Simulation summary

Q: What does transition-state theory on optB88-vdW//r2SCAN+rVV10 give for MoO2Cl2 adsorbed on a full inhibitor layer of CF3COOH (bound by CF3COOH + NH2* → C2O2F3* + NH3; 3.4 per nm²), less one molecule per cell, on amorphous Si$_3$N$_4$ surface with 4.3 NH$_2$ nm⁻² and 4.3 NH nm⁻² (1.16 nm² supercell, gas pressure 10 Pa) (remark: not checked against measurements; one patch of a glass that a learned potential made; the slab has a lower form; with estimated vibrations)?
A: The log10 θ$_{eq}$ of the intact molecule at 400 °C, neglecting reactions is -6.2.